First-principles data

| crystal | case | method | remark | result |
|---|---|---|---|---|
| an isolated pair of neutral Be and Tl atoms | lowest electronic state found, relative to the separate atoms | scalar-relativistic ωB97M-V | not checked against measurements; lacks spin-orbit coupling, which matters here | interaction energy at a separation of 1.3 Å 15.28 eV; interaction energy at a separation of 1.4 Å 10.48 eV; interaction energy at a separation of 1.5 Å 7.217 eV; interaction energy at a separation of 1.6 Å 4.995 eV; interaction energy at a separation of 1.8 Å 2.180 eV; interaction energy at a separation of 2 Å 0.697 eV |
| pair of neutral Ta atoms in vacuum | lowest electronic state found, relative to the separate atoms | scalar-relativistic Hartree-Fock | not checked against measurements; lacks spin-orbit coupling, which matters here | interaction energy at a separation of 1.1 Å 158.1 eV; interaction energy at a separation of 1.2 Å 97.18 eV; interaction energy at a separation of 1.3 Å 60.08 eV; interaction energy at a separation of 1.4 Å 37.19 eV; interaction energy at a separation of 1.5 Å 22.99 eV; interaction energy at a separation of 1.6 Å 14.06 eV |